Computed values

When the reaction HCl(g) → Cl(surface) + 1/2 H2(g) on initially bare Si(100), with buckled dimers (p(2×2)), after adsorbing 10.2 Cl per nm² (1.18 nm² cell) is calculated with HSE06//r²SCAN+rVV10 (remark: r2SCAN+rVV10 missed its lab check on metals; a rebuilt layer, which a real surface needn't reach), the mean ΔE_rxn from zero up to this coverage is -1.18 eV.
We ran RPBE//r²SCAN+rVV10 on the reaction 1/2 O2(g) → O(surface) on bare Al(100) following oxygen adsorption, 12.6 × 10¹⁴ cm⁻² O added (cell area 1.27 nm²) (remark: r2SCAN+rVV10 missed its lab check; a rebuilt layer, which a real surface needn't reach) and found that its mean ΔE_rxn from zero up to this coverage is -4.29 eV and its ΔEr averaged over the coverage interval starting at 9.4 nm⁻² and ending at this coverage is -4.44 eV.
When the reaction 1/2 Cl2(g) → Cl(surface) on bare Pt(110) following chlorine adsorption, 6.9 × 10¹⁴ cm⁻² Cl added (cell area 0.87 nm²) is calculated with rev-vdW-DF2//r²SCAN+rVV10 (remark: r2SCAN+rVV10 missed its lab check; its electronic state is in doubt; r2SCAN+rVV10's magnetism here may be an artefact), the mean ΔE_rxn from zero up to this coverage is -1.75 eV and the ΔEr averaged over the coverage interval starting at 4.6 nm⁻² and ending at this coverage is -1.27 eV.
We ran RPBE//r²SCAN+rVV10 on the reaction HCl(g) → HCl(surface, split or whole) on HCl adsorbed on clean Ge(100)-p(2×2) with tilted dimers, 4.7 molecules nm⁻² (cell area 1.28 nm²) (remark: r2SCAN+rVV10 missed its lab check on metals; a rebuilt layer, which a real surface needn't reach) and found that its mean ΔE_rxn from zero up to this coverage is -0.81 eV and its ΔEr averaged over the coverage interval starting at 3.1 nm⁻² and ending at this coverage is 0.17 eV.
When the reaction S(surface) + 1/2 O2(g) → O(surface) + 1/2 S2(g) on O-doped monolayer MoS₂, O substituting for S at 0.7 nm⁻² (cell area 1.40 nm²) is calculated with RPBE//r²SCAN+rVV10 (remark: not checked against measurements), the mean ΔE_rxn from zero up to this coverage is -0.69 eV.
When the reaction OH(surface) + HCl(g) → Cl(surface) + H2O(g) on structurally rearranged OH-functionalized amorphous SiO₂ surface following OH-to-Cl ligand exchange at 2.8 nm⁻² (cell area 1.45 nm²) is calculated with r²SCAN+rVV10 (remark: not checked against measurements; a rebuilt layer, which a real surface needn't reach; one patch of a glass that a learned potential made), the mean ΔE_rxn from zero up to this coverage is 0.21 eV and the ΔEr averaged over the coverage interval starting at 1.4 nm⁻² and ending at this coverage is 0.23 eV.
We ran HSE06//r²SCAN+rVV10 on the reaction O(surface) + 1/2 S2(g) → S(surface) + 1/2 O2(g) on amorphous InGaZnO₄ with 1.7 S-for-O substitutions per nm² on its originally clean surface (cell area 1.16 nm²) (remark: not checked against measurements; one patch of a glass that a learned potential made) and found that its mean ΔE_rxn from zero up to this coverage is 0.24 eV.
We ran RPBE//r²SCAN+rVV10 on the reaction OH(surface) + 1/2 Cl2(g) → Cl(surface) + 1/2 O2(g) + 1/2 H2(g) on OH-terminated 4H-SiC(0001) (one OH per surface Si) with 3.1 OH/nm² replaced by Cl (cell area 0.98 nm²) (remark: r2SCAN+rVV10 missed its lab check on metals; on the hexagonally stacked one of this polytype's two terraces; the starting surface has a lower form) and found that its mean ΔE_rxn from zero up to this coverage is 1.97 eV.